1. TaSn2Se6 (P-3m1): rev-vdW-DF2 (remark: doubtful: it includes the strain energy of another functional's geometry) energy of formation -0.44 eV/atom